Compound & Symmetry & System & Method & Result \\
\hline
Re3TcC2 & P-3m1 & - & DFT (r2SCAN) & surface energy γ of the lowest-energy face in its most stable termination at the carbon-rich limit 3.73 J m-2 \\
Hf4PtC3 & P63/mmc & rich: C & DFT (r2SCAN) & surface energy γ of the lowest-energy face in its most stable termination at the carbon-rich limit 1.76 J m-2 \\
Re4OsC2 & P63/mmc & rich: C & DFT (r2SCAN) & surface energy γ of the lowest-energy face in its most stable termination at the carbon-rich limit 3.19 J m-2; work function Φ for the most stable facet and termination at the C-rich limit 5.11 eV \\